* rhombohedral Ca4In4SbAs3 (R3m): DFT-PBE (remark: doubtful: it includes the strain energy of another functional's geometry) ΔH_mix relative to CaInSb (R3m) and CaInAs (R3m) 8.020 meV atom⁻¹
* monoclinic Ca2In2SbAs (Pm): DFT-PBE (remark: doubtful: it includes the strain energy of another functional's geometry) ΔH_mix relative to CaInSb (R3m) and CaInAs (R3m) 8.365 meV atom⁻¹